Calculated properties

bare Mo(110), reaction Mo(cht)(CO)3 → Mo(cht)(CO)2* + CO* (Mo(cht)(CO)3 = tricarbonyl(cycloheptatriene)molybdenum) at a full inhibitor layer of trimethoxy(propyl)silane (bound by Si(nPr)(OMe)3 → SiC5H13O2* + CH2O* + ½ H2; 2.0 per nm²), less one molecule per cell,, 1.54 nm² cell
functional: r²SCAN+rVV10
remark: a spectator ligand has slipped on or left its metal; an unconfirmed saddle; the inhibitors move aside, over an unknown barrier
reacting Mo-C distance at the transition state (shorter of two): 2.50 Å
reacting Mo-C distance at the transition state (longer of two): 2.92 Å
reacting Mo-Mo distance at the transition state: 2.67 Å